formula  symmetry  system  functional  result
tetragonal In4Sr  I4/mmm, tetragonal  on the lattice of KIn4  PET-MAD-S 1.6 (machine-learned potential)  lowest zone-center optical phonon frequency (negative if imaginary) 22.52 cm^-1
orthorhombic Mg4PbSe5  Imm2, orthorhombic  on the lattice of PbCd4Se5  PBEsol  lowest zone-center optical phonon frequency (negative if imaginary) 31.82 cm^-1; orientationally averaged electronic relative permittivity εr,∞ 5.529; static refractive index n(0) averaged over directions 2.351
hexagonal Al3As2P  P63mc, hexagonal  -1% uniaxial strain along [1-100]  PBEsol  lowest zone-center optical phonon frequency (negative if imaginary) 44.25 cm^-1; orientation-averaged phonon thermal conductivity at 300 K 37.76 W/m·K; in-plane (⊥ c) lattice thermal conductivity at 300 K 42.38 W/m·K; lattice thermal conductivity κL along c at 300 K 28.53 W/m·K; average κL at 300 K (isotopically pure) 37.76 W/m·K
triclinic Ge4P4Ru  P1, triclinic  +3% biaxial strain in the (001) plane  HSE06  lowest zone-center optical phonon frequency (negative if imaginary) 136.9 cm^-1
tetragonal Al3CuP2Se2  P-4m2, tetragonal  +2% biaxial strain in the (001) plane, other dimensions held  PBEsol  lowest zone-center optical phonon frequency (negative if imaginary) 62.94 cm^-1
monoclinic BaBrClH  Pm, monoclinic  at 2 GPa  HSE06  lowest zone-center optical phonon frequency (negative if imaginary) 49.01 cm^-1
CdZn3Se4  P-4m2  +1.5% biaxial strain in the (110) plane  Stillinger-Weber (force field)  lowest zone-center optical phonon frequency (negative if imaginary) 62.44 cm^-1
BaSrCaFeS6  F-43m  -  HSE06  lowest zone-center optical phonon frequency (negative if imaginary) -91.00 cm^-1
cubic S2Ti  -  -  LDA  lowest zone-center optical phonon frequency (negative if imaginary) 103.1 cm^-1
Ca4BiTe2Br  I4/mmm  at 1.5 GPa  MACE-MPA-0 (machine-learned potential)  lowest zone-center optical phonon frequency (negative if imaginary) 55.47 cm^-1
monoclinic AgCuGeS2Te  Cm, monoclinic  +3% biaxial strain in the (010) plane  r2SCAN  lowest zone-center optical phonon frequency (negative if imaginary) 39.57 cm^-1
tetragonal CdLaMg4  P4/mmm, tetragonal  -  HSE06  lowest zone-center optical phonon frequency (negative if imaginary) 62.78 cm^-1